Computed values

tetragonal B2PN in No. 115, substitutional S impurity at the P site (SP), 12.5% S doping by BLYP → calculated width of the largest electronic gap close to EF 0.949 eV, calculated electronic gap between occupied and empty levels 0.000 eV
HfTa2NbC4 in Cmmm, Zr substituting for Ta, 25% Zr by MS2 → N(E) within ~0.4 eV of EF 0.285 states/eV per atom
hexagonal GeSiC2 in No. 187, substitutional Bi impurity at the Ge site (BiGe), site fraction 1/9 by PET-OMat-S+D3(BJ) (machine-learned potential) (remark: doubtful: it relaxed to a cell whose proportions differ from the given one's by over 8%) → substitutional energy 3.40 eV
monoclinic TaWC2(010) slab in No. 12, 4.7 Å thick by PBEsol → surface energy σ 3.20 J/m^2